DFT results

reaction Ni(Me-amd)2* + H* → Ni(Me-amd)* + HMe-amd* on Ni-terminated δ-Ni2Si(100) (axes b < a < c), HMe-amd: N,N'-dimethylacetamidine, Me-amd: N,N'-dimethylacetamidinate / rev-vdW-DF2 (remark: this method puts whole depositions too far uphill) / reaction energy for separately adsorbed reactants and products: -0.40 eV
splitting of surface-bound HN(CH<sub>3</sub>)<sub>2</sub> into surface-bound N(CH<sub>3</sub>)<sub>2</sub> and one hydrogen adatom on the (001) face of beta-Mo<sub>2</sub>N terminated by molybdenum and nitrogen / RPBE//rev-vdW-DF2 (remark: not checked against measurements) / reaction energy for separately adsorbed reactants and products: 0.18 eV
amorphous SiO2 with 4.1 Si-CH3 per nm², etch step (*O)3Si(CH3) + HCl(g) → (*O)3SiCl + CH4(g) (HCl replacing CH3), at the Si that starts bonded to O at 1.62, O at 1.64, O at 1.67 and C at 1.85 Å, whose 1.85 Å bond breaks, 1.45 nm² cell / HSE06-D3(BJ)//r²SCAN+rVV10 with a ωB97M-V cluster correction (remark: not checked against measurements; may include the release of crowding strain; one patch of a glass that a learned potential made; one site of one small amorphous model) / energy of the separated products relative to the separated reactants: -1.02 eV / ΔE (separated reactants → adsorbed products): -1.26 eV / desorption energy of the gas-phase product: 0.24 eV
*MoO<sub>2</sub>I<sub>2</sub> → *MoOI<sub>2</sub> + *O over Mo(321) / RPBE//rev-vdW-DF2 (remark: this method puts whole depositions too far uphill; a bond is so stretched that an adsorbate may be little more than its pieces) / reaction energy for separately adsorbed reactants and products: -0.84 eV